With PET-OMAD-S (machine-learned potential), we obtain for AgIrRu$_2$ in Pmm2 (-0.5% isotropic strain within the (001) plane) a strain energy E$_s$ of 0.974 meV atom⁻¹ and an average in-plane normal stress (+ tensile, − compressive) of -2.225 GPa.